First-principles data

PBEsol gives half-Heusler MgPdSb (remark: not checked against measurements) a ballistic-limit conductance per cross-sectional area, current crossing the (001) plane of 0.662 ×10¹⁵ S/m², a ballistic-limit conductance per cross-sectional area, current crossing the (110) plane of 0.647 ×10¹⁵ S/m², a ballistic-limit conductance per cross-sectional area, current crossing the (111) plane of 0.679 ×10¹⁵ S/m² and a direction-averaged specific Sharvin conductance of 0.663 ×10¹⁵ S/m².
r2SCAN gives L10 TiGa (remark: not checked against measurements) a ballistic-limit conductance per cross-sectional area, current crossing the (001) plane of 0.612 ×10¹⁵ S/m², a ballistic-limit conductance per cross-sectional area, current crossing the (100) plane of 0.763 ×10¹⁵ S/m², a ballistic-limit conductance per cross-sectional area, current crossing the (110) plane of 0.830 ×10¹⁵ S/m², a ballistic-limit conductance per cross-sectional area, current crossing the (101) plane of 0.745 ×10¹⁵ S/m², a ballistic-limit conductance per cross-sectional area, current crossing the (111) plane of 0.815 ×10¹⁵ S/m² and a direction-averaged specific Sharvin conductance of 0.762 ×10¹⁵ S/m².
LAK predicts that iridium silicide (Ir2Si) (space group Pnma, No. 62) (r2SCAN structure, axes b < a < c) has a ballistic-limit conductance per cross-sectional area, current crossing the (001) plane of 0.339 ×10¹⁵ S/m², a ballistic-limit conductance per cross-sectional area, current crossing the (100) plane of 0.449 ×10¹⁵ S/m², a ballistic-limit conductance per cross-sectional area, current crossing the (010) plane of 0.445 ×10¹⁵ S/m², a ballistic-limit conductance per cross-sectional area, current crossing the (110) plane of 0.446 ×10¹⁵ S/m², a ballistic-limit conductance per cross-sectional area, current crossing the (101) plane of 0.409 ×10¹⁵ S/m² and a ballistic-limit conductance per cross-sectional area, current crossing the (011) plane of 0.434 ×10¹⁵ S/m².
HSE06 gives magnesium ruthenium boride (Mg2Ru5B4) (space group Pbam, No. 55) (r2SCAN structure, axes c < a < b) a ballistic-limit conductance per cross-sectional area, current crossing the (001) plane of 0.379 ×10¹⁵ S/m², a ballistic-limit conductance per cross-sectional area, current crossing the (100) plane of 0.238 ×10¹⁵ S/m², a ballistic-limit conductance per cross-sectional area, current crossing the (010) plane of 0.347 ×10¹⁵ S/m², a ballistic-limit conductance per cross-sectional area, current crossing the (110) plane of 0.304 ×10¹⁵ S/m², a ballistic-limit conductance per cross-sectional area, current crossing the (101) plane of 0.370 ×10¹⁵ S/m² and a ballistic-limit conductance per cross-sectional area, current crossing the (011) plane of 0.380 ×10¹⁵ S/m².
LAK predicts that CaMgPb (space group Pnma) (r2SCAN structure, axes b < a < c) (remark: its Fermi surface is small, so slight doping could change this greatly) has a ballistic-limit conductance per cross-sectional area, current crossing the (111) plane of 0.0459 ×10¹⁵ S/m².
LAK gives lanthanum ruthenium germanide (LaRu2Ge2) (space group I4/mmm, No. 139) (r2SCAN structure) a ballistic-limit conductance per cross-sectional area, current crossing the (001) plane of 0.596 ×10¹⁵ S/m², a ballistic-limit conductance per cross-sectional area, current crossing the (100) plane of 0.335 ×10¹⁵ S/m², a ballistic-limit conductance per cross-sectional area, current crossing the (110) plane of 0.357 ×10¹⁵ S/m², a ballistic-limit conductance per cross-sectional area, current crossing the (101) plane of 0.394 ×10¹⁵ S/m² and a ballistic-limit conductance per cross-sectional area, current crossing the (111) plane of 0.365 ×10¹⁵ S/m².
LAK predicts that Lu2Ni2In (space group Cmmm) (r2SCAN structure, axes c < a < b) has a ballistic-limit conductance per cross-sectional area, current crossing the (001) plane of 0.557 ×10¹⁵ S/m², a ballistic-limit conductance per cross-sectional area, current crossing the (100) plane of 0.638 ×10¹⁵ S/m², a ballistic-limit conductance per cross-sectional area, current crossing the (010) plane of 0.312 ×10¹⁵ S/m², a ballistic-limit conductance per cross-sectional area, current crossing the (110) plane of 0.629 ×10¹⁵ S/m², a ballistic-limit conductance per cross-sectional area, current crossing the (101) plane of 0.693 ×10¹⁵ S/m² and a ballistic-limit conductance per cross-sectional area, current crossing the (011) plane of 0.560 ×10¹⁵ S/m².
r2SCAN gives SrPdSn3 intermetallic (space group I4mm, No. 107) (r2SCAN structure) a ballistic-limit conductance per cross-sectional area, current crossing the (001) plane of 0.314 ×10¹⁵ S/m², a ballistic-limit conductance per cross-sectional area, current crossing the (100) plane of 0.415 ×10¹⁵ S/m², a ballistic-limit conductance per cross-sectional area, current crossing the (110) plane of 0.414 ×10¹⁵ S/m², a ballistic-limit conductance per cross-sectional area, current crossing the (101) plane of 0.409 ×10¹⁵ S/m² and a ballistic-limit conductance per cross-sectional area, current crossing the (111) plane of 0.410 ×10¹⁵ S/m².
r2SCAN predicts that Nb2InC MAX phase (r2SCAN structure) has a ballistic-limit conductance per cross-sectional area, current crossing the (0001) plane of 0.387 ×10¹⁵ S/m², a ballistic-limit conductance per cross-sectional area, current crossing the (10-10) plane of 0.554 ×10¹⁵ S/m², a ballistic-limit conductance per cross-sectional area, current crossing the (11-20) plane of 0.548 ×10¹⁵ S/m² and a ballistic-limit conductance per cross-sectional area, current crossing the (10-11) plane of 0.551 ×10¹⁵ S/m².
PBEsol predicts that SrTl2 intermetallic (space group P63/mmc, No. 194) (r2SCAN structure) has a ballistic-limit conductance per cross-sectional area, current crossing the (0001) plane of 0.203 ×10¹⁵ S/m², a ballistic-limit conductance per cross-sectional area, current crossing the (10-10) plane of 0.207 ×10¹⁵ S/m², a ballistic-limit conductance per cross-sectional area, current crossing the (11-20) plane of 0.210 ×10¹⁵ S/m² and a ballistic-limit conductance per cross-sectional area, current crossing the (10-11) plane of 0.210 ×10¹⁵ S/m².
r2SCAN + SOC predicts that SrAu3Al2 intermetallic (space group Pnma, No. 62) (r2SCAN structure, axes b < c < a) has a ballistic-limit conductance per cross-sectional area, current crossing the (001) plane of 0.273 ×10¹⁵ S/m², a ballistic-limit conductance per cross-sectional area, current crossing the (100) plane of 0.249 ×10¹⁵ S/m², a ballistic-limit conductance per cross-sectional area, current crossing the (010) plane of 0.285 ×10¹⁵ S/m², a ballistic-limit conductance per cross-sectional area, current crossing the (110) plane of 0.280 ×10¹⁵ S/m², a ballistic-limit conductance per cross-sectional area, current crossing the (101) plane of 0.268 ×10¹⁵ S/m² and a ballistic-limit conductance per cross-sectional area, current crossing the (011) plane of 0.290 ×10¹⁵ S/m².
r2SCAN + SOC gives CaPdSn (space group Pnma) (r2SCAN structure, axes b < a < c) a ballistic-limit conductance per cross-sectional area, current crossing the (001) plane of 0.371 ×10¹⁵ S/m², a ballistic-limit conductance per cross-sectional area, current crossing the (100) plane of 0.271 ×10¹⁵ S/m², a ballistic-limit conductance per cross-sectional area, current crossing the (010) plane of 0.394 ×10¹⁵ S/m², a ballistic-limit conductance per cross-sectional area, current crossing the (110) plane of 0.364 ×10¹⁵ S/m², a ballistic-limit conductance per cross-sectional area, current crossing the (101) plane of 0.350 ×10¹⁵ S/m² and a ballistic-limit conductance per cross-sectional area, current crossing the (011) plane of 0.411 ×10¹⁵ S/m².
r2SCAN + SOC predicts that TiNiSi-type LaPdSn (r2SCAN structure, axes b < a < c) has a ballistic-limit conductance per cross-sectional area, current crossing the (111) plane of 0.390 ×10¹⁵ S/m².
HSE06 predicts that orthorhombic CuSe (r2SCAN structure, axes a < b < c) has a ballistic-limit conductance per cross-sectional area, current crossing the (111) plane of 0.378 ×10¹⁵ S/m².
HSE06 gives barium molybdenum selenide (BaMo3Se3) (space group P63/m, No. 176) (r2SCAN structure) a ballistic-limit conductance per cross-sectional area, current crossing the (0001) plane of 0.340 ×10¹⁵ S/m², a ballistic-limit conductance per cross-sectional area, current crossing the (10-10) plane of 0.0314 ×10¹⁵ S/m², a ballistic-limit conductance per cross-sectional area, current crossing the (11-20) plane of 0.0311 ×10¹⁵ S/m² and a ballistic-limit conductance per cross-sectional area, current crossing the (10-11) plane of 0.299 ×10¹⁵ S/m².
r2SCAN gives SrPd4B (space group Pnma) (r2SCAN structure, axes b < a < c) a ballistic-limit conductance per cross-sectional area, current crossing the (111) plane of 0.330 ×10¹⁵ S/m².
r2SCAN + SOC predicts that magnesium nickel germanide (MgNiGe) (space group Pnma, No. 62) (r2SCAN structure, axes b < a < c) has a ballistic-limit conductance per cross-sectional area, current crossing the (001) plane of 0.492 ×10¹⁵ S/m², a ballistic-limit conductance per cross-sectional area, current crossing the (100) plane of 0.405 ×10¹⁵ S/m², a ballistic-limit conductance per cross-sectional area, current crossing the (010) plane of 0.652 ×10¹⁵ S/m², a ballistic-limit conductance per cross-sectional area, current crossing the (110) plane of 0.596 ×10¹⁵ S/m², a ballistic-limit conductance per cross-sectional area, current crossing the (101) plane of 0.470 ×10¹⁵ S/m² and a ballistic-limit conductance per cross-sectional area, current crossing the (011) plane of 0.634 ×10¹⁵ S/m².
r2SCAN + SOC predicts that Sr (space group Im-3m, No. 229) (r2SCAN structure) has a ballistic-limit conductance per cross-sectional area, current crossing the (001) plane of 0.287 ×10¹⁵ S/m², a ballistic-limit conductance per cross-sectional area, current crossing the (110) plane of 0.275 ×10¹⁵ S/m² and a ballistic-limit conductance per cross-sectional area, current crossing the (111) plane of 0.274 ×10¹⁵ S/m².
LAK gives body-centered tetragonal In (r2SCAN structure) a ballistic-limit conductance per cross-sectional area, current crossing the (001) plane of 1.10 ×10¹⁵ S/m², a ballistic-limit conductance per cross-sectional area, current crossing the (100) plane of 0.968 ×10¹⁵ S/m², a ballistic-limit conductance per cross-sectional area, current crossing the (110) plane of 1.05 ×10¹⁵ S/m², a ballistic-limit conductance per cross-sectional area, current crossing the (101) plane of 1.02 ×10¹⁵ S/m² and a ballistic-limit conductance per cross-sectional area, current crossing the (111) plane of 1.03 ×10¹⁵ S/m².
HSE06 predicts that CrB-type NiB (r2SCAN structure, axes a < c < b) has a ballistic-limit conductance per cross-sectional area, current crossing the (111) plane of 0.684 ×10¹⁵ S/m².
r2SCAN gives beta′-NbRu (r2SCAN structure) (remark: the lattice has imaginary phonons at 295 K in one or more functionals) a ballistic-limit conductance per cross-sectional area, current crossing the (001) plane of 1.45 ×10¹⁵ S/m², a ballistic-limit conductance per cross-sectional area, current crossing the (100) plane of 1.27 ×10¹⁵ S/m², a ballistic-limit conductance per cross-sectional area, current crossing the (110) plane of 1.26 ×10¹⁵ S/m², a ballistic-limit conductance per cross-sectional area, current crossing the (101) plane of 1.44 ×10¹⁵ S/m² and a ballistic-limit conductance per cross-sectional area, current crossing the (111) plane of 1.42 ×10¹⁵ S/m².
r2SCAN + SOC predicts that CaCu5-type LaCu5 (remark: not checked against measurements) has a ballistic-limit conductance per cross-sectional area, current crossing the (0001) plane of 0.894 ×10¹⁵ S/m², a ballistic-limit conductance per cross-sectional area, current crossing the (10-10) plane of 0.571 ×10¹⁵ S/m², a ballistic-limit conductance per cross-sectional area, current crossing the (11-20) plane of 0.584 ×10¹⁵ S/m², a ballistic-limit conductance per cross-sectional area, current crossing the (10-11) plane of 0.820 ×10¹⁵ S/m² and a direction-averaged specific Sharvin conductance of 0.724 ×10¹⁵ S/m².
r2SCAN + SOC predicts that HfBe2 (space group P6/mmm) (remark: not checked against measurements; the lattice has imaginary phonons at 295 K in one or more functionals) has a ballistic-limit conductance per cross-sectional area, current crossing the (0001) plane of 0.932 ×10¹⁵ S/m², a ballistic-limit conductance per cross-sectional area, current crossing the (10-10) plane of 0.724 ×10¹⁵ S/m², a ballistic-limit conductance per cross-sectional area, current crossing the (11-20) plane of 0.735 ×10¹⁵ S/m², a ballistic-limit conductance per cross-sectional area, current crossing the (10-11) plane of 0.885 ×10¹⁵ S/m² and a direction-averaged specific Sharvin conductance of 0.825 ×10¹⁵ S/m².
r2SCAN + SOC predicts that YRuB2 (space group Pnma) (r2SCAN structure, axes b < a < c) has a ballistic-limit conductance per cross-sectional area, current crossing the (001) plane of 0.291 ×10¹⁵ S/m², a ballistic-limit conductance per cross-sectional area, current crossing the (100) plane of 0.306 ×10¹⁵ S/m², a ballistic-limit conductance per cross-sectional area, current crossing the (010) plane of 0.337 ×10¹⁵ S/m², a ballistic-limit conductance per cross-sectional area, current crossing the (110) plane of 0.313 ×10¹⁵ S/m², a ballistic-limit conductance per cross-sectional area, current crossing the (101) plane of 0.308 ×10¹⁵ S/m² and a ballistic-limit conductance per cross-sectional area, current crossing the (011) plane of 0.325 ×10¹⁵ S/m².
r2SCAN gives Y2Ru3Ge5 (space group Ibam) (r2SCAN structure, axes c < a < b) a ballistic-limit conductance per cross-sectional area, current crossing the (001) plane of 0.117 ×10¹⁵ S/m², a ballistic-limit conductance per cross-sectional area, current crossing the (100) plane of 0.0803 ×10¹⁵ S/m², a ballistic-limit conductance per cross-sectional area, current crossing the (010) plane of 0.0485 ×10¹⁵ S/m², a ballistic-limit conductance per cross-sectional area, current crossing the (110) plane of 0.0723 ×10¹⁵ S/m², a ballistic-limit conductance per cross-sectional area, current crossing the (101) plane of 0.113 ×10¹⁵ S/m² and a ballistic-limit conductance per cross-sectional area, current crossing the (011) plane of 0.108 ×10¹⁵ S/m².
PBEsol predicts that LaMgCu2 (space group P63/mmc) (r2SCAN structure) has a ballistic-limit conductance per cross-sectional area, current crossing the (0001) plane of 0.382 ×10¹⁵ S/m², a ballistic-limit conductance per cross-sectional area, current crossing the (10-10) plane of 0.667 ×10¹⁵ S/m², a ballistic-limit conductance per cross-sectional area, current crossing the (11-20) plane of 0.668 ×10¹⁵ S/m² and a ballistic-limit conductance per cross-sectional area, current crossing the (10-11) plane of 0.640 ×10¹⁵ S/m².
HSE06 gives B19 WIr (r2SCAN structure, axes b < a < c) a ballistic-limit conductance per cross-sectional area, current crossing the (001) plane of 0.753 ×10¹⁵ S/m², a ballistic-limit conductance per cross-sectional area, current crossing the (100) plane of 0.976 ×10¹⁵ S/m², a ballistic-limit conductance per cross-sectional area, current crossing the (010) plane of 0.985 ×10¹⁵ S/m², a ballistic-limit conductance per cross-sectional area, current crossing the (110) plane of 1.03 ×10¹⁵ S/m², a ballistic-limit conductance per cross-sectional area, current crossing the (101) plane of 0.918 ×10¹⁵ S/m² and a ballistic-limit conductance per cross-sectional area, current crossing the (011) plane of 0.970 ×10¹⁵ S/m².
r2SCAN + SOC gives PdTe2 (space group P-3m1) (r2SCAN structure) (remark: without dispersion, so weakly bound layers or chains may lie too far apart) a ballistic-limit conductance per cross-sectional area, current crossing the (0001) plane of 0.489 ×10¹⁵ S/m², a ballistic-limit conductance per cross-sectional area, current crossing the (10-10) plane of 0.524 ×10¹⁵ S/m², a ballistic-limit conductance per cross-sectional area, current crossing the (11-20) plane of 0.530 ×10¹⁵ S/m² and a ballistic-limit conductance per cross-sectional area, current crossing the (10-11) plane of 0.511 ×10¹⁵ S/m².
HSE06 gives hafnium iridium boride (Hf3Ir5B2) (space group P4/mbm, No. 127) (r2SCAN structure) a ballistic-limit conductance per cross-sectional area, current crossing the (001) plane of 0.909 ×10¹⁵ S/m², a ballistic-limit conductance per cross-sectional area, current crossing the (100) plane of 0.0610 ×10¹⁵ S/m², a ballistic-limit conductance per cross-sectional area, current crossing the (110) plane of 0.0590 ×10¹⁵ S/m², a ballistic-limit conductance per cross-sectional area, current crossing the (101) plane of 0.853 ×10¹⁵ S/m² and a ballistic-limit conductance per cross-sectional area, current crossing the (111) plane of 0.807 ×10¹⁵ S/m².
LAK predicts that lutetium iridium boride (LuIr3B2) (space group P6/mmm, No. 191) (remark: not checked against measurements; the lattice has imaginary phonons at 295 K in one or more functionals) has a ballistic-limit conductance per cross-sectional area, current crossing the (0001) plane of 0.606 ×10¹⁵ S/m², a ballistic-limit conductance per cross-sectional area, current crossing the (10-10) plane of 0.340 ×10¹⁵ S/m², a ballistic-limit conductance per cross-sectional area, current crossing the (11-20) plane of 0.342 ×10¹⁵ S/m², a ballistic-limit conductance per cross-sectional area, current crossing the (10-11) plane of 0.558 ×10¹⁵ S/m² and a direction-averaged specific Sharvin conductance of 0.454 ×10¹⁵ S/m².
RPBE gives H-phase Ti2AlN (remark: not checked against measurements) a ballistic-limit conductance per cross-sectional area, current crossing the (0001) plane of 0.467 ×10¹⁵ S/m², a ballistic-limit conductance per cross-sectional area, current crossing the (10-10) plane of 0.493 ×10¹⁵ S/m², a ballistic-limit conductance per cross-sectional area, current crossing the (11-20) plane of 0.494 ×10¹⁵ S/m², a ballistic-limit conductance per cross-sectional area, current crossing the (10-11) plane of 0.507 ×10¹⁵ S/m² and a direction-averaged specific Sharvin conductance of 0.518 ×10¹⁵ S/m².
PBEsol predicts that YPdIn intermetallic (space group P-62m, No. 189) (r2SCAN structure) has a ballistic-limit conductance per cross-sectional area, current crossing the (0001) plane of 0.599 ×10¹⁵ S/m², a ballistic-limit conductance per cross-sectional area, current crossing the (10-10) plane of 0.352 ×10¹⁵ S/m², a ballistic-limit conductance per cross-sectional area, current crossing the (11-20) plane of 0.352 ×10¹⁵ S/m² and a ballistic-limit conductance per cross-sectional area, current crossing the (10-11) plane of 0.591 ×10¹⁵ S/m².